Computed values

compound & space group & case & functional & remark & result \\
\hline
NbSeTe & P6₃mc, hexagonal & using the MoSeTe cell parameters & TPSS & - & density of states N(E) averaged over approximately E_F ± 0.2 eV 1.202 states/eV per atom \\
Fe2CoIn & P4/mmm & - & DFT (PBE) & - & density of states N(E) averaged over approximately E_F ± 0.2 eV 0.831 states/eV per atom; average band velocity magnitude at E_F 2.331 10⁵ m/s; spin polarisation of the electronic states near the Fermi level -64.35 %; G_H 56.28 GPa; Young's modulus (Voigt–Reuss–Hill average) 149.6 GPa; C11 180.8 GPa \\
Au3Ga & Pm-3m & - & DFT-LDA & - & density of states N(E) averaged over approximately E_F ± 0.2 eV 0.355 states/eV per atom; average band velocity magnitude at E_F 9.428 10⁵ m/s; G_H 16.86 GPa; Young's modulus (Voigt–Reuss–Hill average) 48.91 GPa; C11 174.8 GPa; C12 157.6 GPa \\
Ti₃HfCN₃ & Amm2, orthorhombic & biaxially strained by +1.5% in the (100) plane & r2SCAN meta-GGA & - & density of states N(E) averaged over approximately E_F ± 0.2 eV 0.369 states/eV per atom \\
TaWSe4 & - & sheet & WC & - & density of states N(E) averaged over approximately E_F ± 0.2 eV 0.560 states/eV per atom \\
ZrSeTe & - & two-dimensional crystal, both in-plane lattice constants changed by +2% & DFT-LDA & - & density of states N(E) averaged over approximately E_F ± 0.2 eV 0.185 states/eV per atom; elastic strain energy 5.925 meV/atom; average in-plane stress σ_2D (+ tensile, − compressive) 1.283 N/m \\
RuPdGeSi & P2₁, monoclinic & - & BLYP & - & density of states N(E) averaged over approximately E_F ± 0.2 eV 0.172 states/eV per atom \\
titanium tungsten silicide (TiWSi₄) & Amm2, orthorhombic & -3.6% strain along the [001] axis, no transverse cell relaxation & r2SCAN meta-GGA & - & density of states N(E) averaged over approximately E_F ± 0.2 eV 0.459 states/eV per atom; elastic strain energy 15.55 meV/atom; uniaxial stress σ (positive in tension) -10.59 GPa \\
europium copper phosphide (EuCuP) & P6₃/mmc, hexagonal & - & DFT-LDA & doubtful & density of states N(E) averaged over approximately E_F ± 0.2 eV 1.022 states/eV per atom; spin polarisation of the electronic states near the Fermi level 84.71 % \\
titanium carbide (TiC) & P6₃/mmc, hexagonal & - & DFT (PBEsol) & - & density of states N(E) averaged over approximately E_F ± 0.2 eV 0.121 states/eV per atom \\
B2 RuAl & Pm3̄m, cubic & biaxially strained by +1.5% in the (111) plane & AM05 & - & density of states N(E) averaged over approximately E_F ± 0.2 eV 0.798 states/eV per atom; average band velocity magnitude at E_F 5.529 10⁵ m/s; elastic strain energy 8.387 meV/atom; average of the two in-plane principal stresses (tension taken as positive) 6.512 GPa \\
NbMoAl6 & P-6m2 & - & r2SCAN meta-GGA & - & density of states N(E) averaged over approximately E_F ± 0.2 eV 0.605 states/eV per atom \\
cadmium copper sulfide (CdCuS₂) & P3m1, trigonal & - & DFT (PBEsol) & - & density of states N(E) averaged over approximately E_F ± 0.2 eV 0.538 states/eV per atom; average band velocity magnitude at E_F 3.624 10⁵ m/s \\
hafnium titanium nitride (HfTi₂N₃) & P3̄m1, trigonal & - & DFT (PBE) & - & density of states N(E) averaged over approximately E_F ± 0.2 eV 0.366 states/eV per atom \\
europium gallium oxide (Eu₃GaO) & Pm3̄m, cubic & -1.5% strain applied along the [111] axis & DFT (PBE) & doubtful & density of states N(E) averaged over approximately E_F ± 0.2 eV 1.988 states/eV per atom; spin polarisation of the electronic states near the Fermi level 56.22 % \\
Ru-Ni-Cu-Al compound RuNiCuAl & P4mm, tetragonal & - & DFT (PBE) & - & density of states N(E) averaged over approximately E_F ± 0.2 eV 0.975 states/eV per atom; average band velocity magnitude at E_F 2.618 10⁵ m/s \\
platinum palladium silicide (Pt₃PdSi₄) & Pm, monoclinic & - & DFT-LDA & - & density of states N(E) averaged over approximately E_F ± 0.2 eV 0.230 states/eV per atom; G_H 77.54 GPa; Young's modulus (Voigt–Reuss–Hill average) 205.7 GPa; Poisson's ratio ν_H in the Hill approximation 0.326; polycrystalline longitudinal elastic wave velocity v_l 5.140 km s⁻¹; aggregate shear-wave velocity V_S 2.609 km s⁻¹ \\
fcc Ir & - & - & DFT (PBE) & - & density of states N(E) averaged over approximately E_F ± 0.2 eV 0.964 states/eV per atom \\
TiPtS₂Se₂ & P3̄m1, trigonal & - & GFN1-xTB (tight binding) & doubtful: it relaxed to a cell whose proportions differ from the given one's by over 8% & density of states N(E) averaged over approximately E_F ± 0.2 eV 0.818 states/eV per atom; C11 77.40 GPa; C12 64.49 GPa; C13 47.48 GPa; C33 108.6 GPa; C44 -48.42 GPa \\
Hg₂PBr & R3m, rhombohedral & - & DFT (PBE) & - & density of states N(E) averaged over approximately E_F ± 0.2 eV 0.098 states/eV per atom \\
ScV₂N₂I & P6̄m2, hexagonal & - & TPSS & - & density of states N(E) averaged over approximately E_F ± 0.2 eV 0.743 states/eV per atom; spin polarisation of the electronic states near the Fermi level 3.67 %; highest spin moment of any atom 0.620 μB \\
AgCdN & P-6m2 & - & DFT-LDA & - & density of states N(E) averaged over approximately E_F ± 0.2 eV 0.077 states/eV per atom; G_H 20.90 GPa; Young's modulus (Voigt–Reuss–Hill average) 58.85 GPa; C11 124.7 GPa; C12 109.5 GPa; C13 55.05 GPa \\
tungsten antimonide (WSb) & P6₃/mmc, hexagonal & using the CrSb cell parameters & DFT-LDA & - & density of states N(E) averaged over approximately E_F ± 0.2 eV 1.051 states/eV per atom \\
Ir-Mn compound IrMn & Cmmm, orthorhombic & - & r2SCAN meta-GGA & not the ground state & density of states N(E) averaged over approximately E_F ± 0.2 eV 0.921 states/eV per atom; average band velocity magnitude at E_F 4.591 10⁵ m/s; spin polarisation of the electronic states near the Fermi level 2.25 %; highest spin moment of any atom 3.763 μB \\
Mn-Fe compound MnFe₂ & Fmmm, orthorhombic & strained +3% in shear between [001] and [100] & PW91 & - & density of states N(E) averaged over approximately E_F ± 0.2 eV 1.089 states/eV per atom; average band velocity magnitude at E_F 2.992 10⁵ m/s; spin polarisation of the electronic states near the Fermi level 51.58 %; highest spin moment of any atom 2.285 μB; elastic strain energy 4.204 meV/atom; shearing stress (τ) 3.779 GPa \\
GeSi₃C₃Sn & P3m1, trigonal & pressurized to 6 GPa & TPSS & - & density of states N(E) averaged over approximately E_F ± 0.2 eV 0.173 states/eV per atom \\
ordered Hf₀.₅Zr₀.₅ & Cmmm, orthorhombic & - & RPBE & - & density of states N(E) averaged over approximately E_F ± 0.2 eV 1.681 states/eV per atom; average band velocity magnitude at E_F 3.416 10⁵ m/s \\
HgSiN2 & P3m1 & -1.2% biaxial strain in the (11-20) plane & DFT (PBEsol) & doubtful & density of states N(E) averaged over approximately E_F ± 0.2 eV 0.068 states/eV per atom \\
zirconium niobium silicide (ZrNbSi₂) & Pmmm, orthorhombic & - & DFT (PBE) & - & density of states N(E) averaged over approximately E_F ± 0.2 eV 0.574 states/eV per atom; average band velocity magnitude at E_F 5.189 10⁵ m/s \\
TiRu2Al & P4/mmm & - & DFT (PBE) & - & density of states N(E) averaged over approximately E_F ± 0.2 eV 0.639 states/eV per atom; average band velocity magnitude at E_F 3.787 10⁵ m/s \\
Pt-Ni-Al compound PtNi₃Al₄ & R3, rhombohedral & - & DFT-LDA & doubtful & density of states N(E) averaged over approximately E_F ± 0.2 eV 0.249 states/eV per atom \\
Co-Al compound CoAl₃ & P4/mmm, tetragonal & - & DFT (PBEsol) & - & density of states N(E) averaged over approximately E_F ± 0.2 eV 0.446 states/eV per atom \\